We ran transition-state theory on optB88-vdW//r2SCAN+rVV10 (no better than guessing on published processes) on the initial uptake of (cyclopentadienyl)tris(dimethylamido)hafnium after the inhibitor butyl(dimethylamino)dimethylsilane (100 Pa; a layer with a one-molecule gap in each cell wherever it stays) on clean Cu(111) surface versus an a-SiO₂ surface with 4.1 OH groups per nm² (precursor at 10 Pa) (remark: r2SCAN+rVV10 missed its lab check on sticking probabilities; first steps on ideal surfaces, not a film's selectivity; one patch of a glass that a learned potential made; the slab has a lower form; this approach missed its lab check on selectivity; uptake on Cu(111) is rough; uptake on SiO2 may be too high) and found that its orders of magnitude by which uptake on Cu(111) is faster than on SiO₂ at 150 °C is -0.1, its orders of magnitude by which uptake on Cu(111) is faster than on SiO₂ at 250 °C is -0.8 and its orders of magnitude by which uptake on Cu(111) is faster than on SiO₂ at 350 °C is -1.6.